DFT results

extra O atom at an interstitial site near the amorphous SiO2/amorphous InGaZnO4 interface, 3.0 Å deep in the a-InGaZnO4 layer measured from interface 2, with bonds to 1 In and 1 O when charged +1, and to 3 In when charged -2 by TASK (remark: one site in one model; includes a wider rearrangement of the stack; not converged with the cell's size; its depth differs with its charge; the same calculation in HSE06 missed its lab check) -> (0/-2) charge transition level above the a-InGaZnO4 VBM 1.36 eV
oxygen vacancy near the a-HfO2/a-InGaZnO4 interface, at a depth of 2.0 Å in amorphous InGaZnO4 from interface 2, with 2 Ga, 1 In and 1 Zn nearest neighbors by HSE06 (remark: one site in one model; one charge is only metastable; the glass itself may hold the carrier; a nearby site is lower; a lower state of another sort isn't counted; not converged with the cell's size; a lower structure may be missing; this method missed its lab check) -> (+2/0) charge transition level above the a-InGaZnO4 VBM 3.01 eV, energy from the +2/0 transition level up to the amorphous InGaZnO4 CBM -0.39 eV, (+2/0) charge transition level above the a-HfO2 VBM 2.47 eV, energy from the +2/0 transition level up to the amorphous HfO2 CBM 3.08 eV
an O vacancy with added N near the interface of amorphous Al2O3 on amorphous InGaZnO4, 1.4 Å into the amorphous Al2O3 from interface 2 by HISS (remark: one site in one model; a metastable level in HSE06; the same calculation in HSE06 missed its lab check) -> (+2/+1) charge transition level above the a-InGaZnO4 VBM 1.84 eV, (+1/0) charge transition level above the a-InGaZnO4 VBM 1.04 eV